Simulation summary

an optimally tuned hybrid (PBE-based) predicts that Al$_6$O$_{12}$Sr$_4$Te sodalite has a tuned short-range Hartree–Fock exchange fraction of 40.6 % and a spread of the WF selected for tuning of 3.11 Å².

an optimally tuned hybrid (PBE-based) gives LaNb$_2$O$_7$Rb [P4/mmm, no. 123] a tuned short-range Hartree–Fock exchange fraction of 21.6 % and a spread of the WF selected for tuning of 1.46 Å².

an optimally tuned hybrid (PBE-based) predicts that AgAlO$_2$ [P6$_3$/mmc, no. 194] has a tuned short-range Hartree–Fock exchange fraction of 32.5 % and a spread of the WF selected for tuning of 0.94 Å².

an optimally tuned hybrid (PBE-based) predicts that GaNbF6 [R-3] has a tuned short-range Hartree–Fock exchange fraction of 57.4 % and a spread of the WF selected for tuning of 4.29 Å².

an optimally tuned hybrid (PBE-based) gives AlGeTe$_3$ [P$\bar{3}$1m, no. 162] a tuned short-range Hartree–Fock exchange fraction of 28.8 % and a spread of the WF selected for tuning of 3.18 Å².